DFT results

Within r2SCAN+rVV10, Tl₂NbBr₄Cl₂ (space group C2/m) is found to have an E_form of -1.19 eV atom⁻¹.

EuPdPb2 (space group Cmcm) was studied in r2SCAN, where its E_form equals -0.60 eV atom⁻¹.

CoUS3 (space group Pnma) was studied in r2SCAN, where its E_form equals -1.28 eV atom⁻¹.

Fe5Ni7 (space group C2/m) was studied in r2SCAN, where its E_form equals -0.05 eV atom⁻¹.

K3NaSn3Se8 (space group P4/nbm) was studied in r2SCAN+rVV10, where its E_form equals -0.92 eV atom⁻¹.

Zr₂FeZn (space group P4/mmm) was studied in r2SCAN, where its E_form equals -0.18 eV atom⁻¹.

Sc3MgGa (space group Cmcm) was studied in r2SCAN, where its E_form equals -0.29 eV atom⁻¹.

Within r2SCAN+rVV10, C₁₁H₁₂ClN (space group P2₁) is found to have an E_form of -0.14 eV atom⁻¹.